DFT results

Compound  Case  Functional  Theoretical direct band gap [eV]
WSSe  two-dimensional (2D) nanosheet, in-plane strain: -0.5%, biaxial  HSE06@PBE  2.259